Computed values

formula	symmetry	system	functional	ionization potential [eV]
Al2WO6	P6/mcc	(11-20) surface	DFT-r2SCAN	6.75